Calculated properties

Crystal; Symmetry; Functional; Remark; Excess enthalpy over a mechanical mixture of P63/mmc SnCu and P63/mmc SnAg [meV atom⁻¹]
Ag5CuSn6; R-3; r2SCAN-L; doubtful: it includes the strain energy of another functional's geometry; 6.622